Calculated properties

crystal; system; method; nearest-neighbor As-S distance (charge state +2) [angstrom]; nearest-neighbor As-Zn distance (charge state +1) [angstrom]; nearest-neighbor As-S distance (charge state 0) [angstrom]; nearest-neighbor As-S distance (charge state -1) [angstrom]
zinc-blende ZnS; arsenic in an interstitial position; DFT-r2SCAN; 2.26; 2.28; 2.18; 2.20